formula	functional	remark	thermodynamic energy threshold E_thr at 0 K [eV]
the gas-phase dissociative electron attachment e⁻ + Ru(OMe)3 → Ru(OMe)2 + OCH3⁻	B2GP-PLYP-D3(BJ)//ωB97X-D3(BJ)	not checked against measurements	1.41
gas-phase dissociative electron attachment e⁻ + InMe2(NHtBu) → InMe2 + NHtBu⁻	B2GP-PLYP-D3(BJ)//ωB97X-D3(BJ)	not checked against measurements	2.32